Simulation summary

| crystal | symmetry | case | functional | density of states within about 0.4 eV of the Fermi energy [states/eV per atom] |
|---|---|---|---|---|
| Mo3WZrHf | R3m, no. 160 | neutral V_Mo center, 24 atoms per supercell | DFT-r2SCAN | 0.718 |
| Co2LaB2 | I4/mmm, no. 139 | - | DFT-PBEsol | 0.432 |
| Pt3Li2B | P4_332, no. 212 | - | DFT-PBEsol | 0.384 |
| In3NPAs | P3m1, no. 156 | Ge_As center, site fraction 1/9 | r2SCAN+D3(BJ)-ATM | 0.100 |